Crystal	Symmetry	Functional	Result
LaRh2SnSb	P4/nmm, tetragonal	r²SCAN	average net Bader charge per La atom 1.60 e; average net Bader charge per Rh atom -0.90 e; average net Bader charge per Sn atom 0.22 e; average net Bader charge per Sb atom -0.01 e
C10H9ClO3	P-1, triclinic	r²SCAN+rVV10	average net Bader charge per C atom 0.22 e; average net Bader charge per H atom 0.21 e; average net Bader charge per O atom -1.24 e; average net Bader charge per Cl atom -0.31 e
C14 LuMg2	P63/mmc	r²SCAN	average net Bader charge per Lu atom 0.80 e
Ag2PdF8	C2/m, monoclinic	r²SCAN	average net Bader charge per Ag atom 1.33 e; average net Bader charge per Pd atom 1.89 e; average net Bader charge per F atom -0.57 e
Tl3Bi2PuSe6	C2/m, monoclinic	r²SCAN+rVV10	average net Bader charge per Tl atom 0.55 e; average net Bader charge per Bi atom 1.15 e; average net Bader charge per Pu atom 1.72 e; average net Bader charge per Se atom -0.95 e
MoRuP2	P6_3/mmc, hexagonal	r²SCAN	average net Bader charge per Mo atom 0.86 e; average net Bader charge per Ru atom 0.17 e; average net Bader charge per P atom -0.52 e
VWCo6	P-6m2, hexagonal	r²SCAN	average net Bader charge per V atom 1.15 e; average net Bader charge per W atom 0.72 e; average net Bader charge per Co atom -0.31 e
La7Pt4Au	Cm, monoclinic	r²SCAN	average net Bader charge per La atom 1.38 e; average net Bader charge per Pt atom -1.98 e; average net Bader charge per Au atom -1.71 e
Y3Ga5SnO14	P321, trigonal	r²SCAN	average net Bader charge per Y atom 2.31 e; average net Bader charge per Ga atom 1.93 e; average net Bader charge per Sn atom 2.56 e; average net Bader charge per O atom -1.37 e
BaSrIn2Sn2	P6_3/mmc, hexagonal	r²SCAN	average net Bader charge per Ba atom 1.18 e; average net Bader charge per Sr atom 1.40 e; average net Bader charge per In atom -0.32 e; average net Bader charge per Sn atom -0.97 e
LaFe6Si6	P6/mmm, hexagonal	r²SCAN	average net Bader charge per La atom 1.23 e; average net Bader charge per Fe atom 0.05 e; average net Bader charge per Si atom -0.26 e
GdTeCl	P4/nmm	r²SCAN+rVV10	average net Bader charge per Gd atom 1.87 e; average net Bader charge per Te atom -1.10 e; average net Bader charge per Cl atom -0.77 e
Sr2Ni4ZnSb3	P-4m2, tetragonal	r²SCAN	average net Bader charge per Sr atom 1.37 e; average net Bader charge per Ni atom -0.38 e; average net Bader charge per Zn atom 0.08 e; average net Bader charge per Sb atom -0.44 e
zirconium monochloride	R-3m, rhombohedral	r²SCAN+rVV10	average net Bader charge per Zr atom 0.73 e; average net Bader charge per Cl atom -0.73 e
La12Ag5In	Immm, orthorhombic	r²SCAN	average net Bader charge per La atom 0.76 e; average net Bader charge per Ag atom -1.43 e; average net Bader charge per In atom -1.92 e
HfZrMoZn	P4mm, tetragonal	r²SCAN	average net Bader charge per Hf atom 1.09 e; average net Bader charge per Zr atom 1.14 e; average net Bader charge per Mo atom -1.22 e; average net Bader charge per Zn atom -1.01 e